Calculations on Co<sub>2</sub>STe (P-4m2) with PBEsol yield a lowest optical phonon at the zone centre (negative if imaginary) of 62.72 cm⁻¹. Calculations on InGaS<sub>2</sub>Se (Cmc2<sub>1</sub>) (uniaxially strained by -0.75% along [010]) with rVV10 yield a lowest optical phonon at the zone centre (negative if imaginary) of 37.17 cm⁻¹. With HSE06, we obtain for Ba2ZnCd (Fm-3m) a lowest optical phonon at the zone centre (negative if imaginary) of 51.94 cm⁻¹. Calculations on the Ru-Rh-Co compound Ru<sub>2</sub>Rh<sub>2</sub>Co (Immm) with PET-OMat-S (machine-learned potential) yield a lowest optical phonon at the zone centre (negative if imaginary) of 119.3 cm⁻¹. With r²SCAN+D3(BJ), we obtain for zirconium titanium selenide (Zr<sub>3</sub>TiSe<sub>8</sub>) (R-3m) a lowest optical phonon at the zone centre (negative if imaginary) of 41.87 cm⁻¹. With MACE-MPA-0 (machine-learned potential), we obtain for hafnium tungsten niobium silicide (HfW<sub>2</sub>NbSi<sub>4</sub>) (Pm) a lowest optical phonon at the zone centre (negative if imaginary) of 59.18 cm⁻¹. With HSE06, we obtain for the Ag-Hg-Ga compound AgHg<sub>2</sub>Ga (R3m) a lowest optical phonon at the zone centre (negative if imaginary) of 34.58 cm⁻¹. Calculations on RbIn2BiI6 (R3) with PBEsol yield a lowest optical phonon at the zone centre (negative if imaginary) of 22.52 cm⁻¹, a mean electronic relative permittivity of 5.796 and a long-wavelength refractive index (mean over directions) of 2.408. With r²SCAN, we obtain for Cu<sub>2</sub>MgGeTe<sub>4</sub> (I-42m) a lowest optical phonon at the zone centre (negative if imaginary) of 49.77 cm⁻¹, a mean lattice thermal conductivity at 300 K of 6.543 W/(m K), a lattice thermal conductivity across the c axis at 300 K of 6.910 W/(m K), a lattice thermal conductivity along the c axis at 300 K of 5.808 W/(m K) and a mean lattice thermal conductivity at 300 K with a single isotope of each element of 6.681 W/(m K). Calculations on the Zr-Ti-Pd compound ZrTi<sub>2</sub>Pd (P4/mmm) with PBEsol yield a lowest optical phonon at the zone centre (negative if imaginary) of 118.0 cm⁻¹, a resistivity from phonons at 300 K (in the basal plane) of 28.30 μΩ cm, a resistivity from phonons at 300 K (along c) of 55.70 μΩ cm, an electron-phonon coupling constant λ of 0.457 and an electrons' mean free path at 300 K of 3.541 nm. Calculations on Mg<sub>4</sub>SiGeO<sub>8</sub> (P3m1) with r²SCAN yield a lowest optical phonon at the zone centre (negative if imaginary) of 141.8 cm⁻¹, a mean electronic relative permittivity of 2.841, a long-wavelength refractive index (mean over directions) of 1.686 and a birefringence (extraordinary less ordinary index) of 0.044. With PBEsol, we obtain for the Y-Ir-Zn compound Y<sub>3</sub>Ir<sub>2</sub>Zn (P4/mmm) a lowest optical phonon at the zone centre (negative if imaginary) of 71.00 cm⁻¹ and an electrons' mean free path at 300 K of 10.16 nm. With MACE-MPA-0 (machine-learned potential), we obtain for magnesium mercury sulfide (MgHg<sub>2</sub>S<sub>3</sub>) (Cc) (uniaxially strained by +3.6% along [010]) a lowest optical phonon at the zone centre (negative if imaginary) of 26.56 cm⁻¹. With PBEsol, we obtain for ZrMo<sub>2</sub>SiC<sub>4</sub> (P3m1) (under biaxial strain of -0.5% in the (10-10) plane) a lowest optical phonon at the zone centre (negative if imaginary) of 83.72 cm⁻¹. Calculations on CuAg<sub>3</sub>Si<sub>2</sub>Se<sub>6</sub> (P1) (at p = 1 GPa) with r²SCAN yield a lowest optical phonon at the zone centre (negative if imaginary) of 22.44 cm⁻¹. With r²SCAN, we obtain for nickel monosilicide (Pmmn) (+4.5% [010]/[100] shear strain) a lowest optical phonon at the zone centre (negative if imaginary) of 174.8 cm⁻¹. Calculations on the Ca-Au-In-Ga compound CaAuInGa (C2/m) (at p = 4.5 GPa) with r²SCAN yield a lowest optical phonon at the zone centre (negative if imaginary) of 69.54 cm⁻¹. Calculations on the Ta-V-Cu-Zn compound TaVCu<sub>6</sub>Zn<sub>4</sub> (I4/mmm) (at p = 10 GPa) with r²SCAN yield a lowest optical phonon at the zone centre (negative if imaginary) of 97.34 cm⁻¹. With MACE-MPA-0 (machine-learned potential), we obtain for BiAlPAs (Cc) a lowest optical phonon at the zone centre (negative if imaginary) of 31.00 cm⁻¹. Calculations on BaSrAsBr (R3m) with r²SCAN yield a lowest optical phonon at the zone centre (negative if imaginary) of 55.63 cm⁻¹, a mean lattice thermal conductivity at 300 K of 1.223 W/(m K), a lattice thermal conductivity across the c axis at 300 K of 1.482 W/(m K), a lattice thermal conductivity along the c axis at 300 K of 0.704 W/(m K) and a mean lattice thermal conductivity at 300 K with a single isotope of each element of 1.227 W/(m K). Calculations on chromium molybdenum vanadium nitride (Cr<sub>2</sub>MoVN<sub>4</sub>) (P3m1) with HSE06 yield a lowest optical phonon at the zone centre (negative if imaginary) of 167.8 cm⁻¹. Calculations on AgIn2SbTe2 (I-4m2) with PBEsol yield a lowest optical phonon at the zone centre (negative if imaginary) of 30.06 cm⁻¹. With r²SCAN, we obtain for the Mg-Cu-Zn compound MgCuZn<sub>2</sub> (I4/mmm) a lowest optical phonon at the zone centre (negative if imaginary) of 117.5 cm⁻¹. With PBEsol, we obtain for Mg2CdZnS4 (R3m) a lowest optical phonon at the zone centre (negative if imaginary) of 36.87 cm⁻¹, a mean electronic relative permittivity of 5.098 and a long-wavelength refractive index (mean over directions) of 2.258.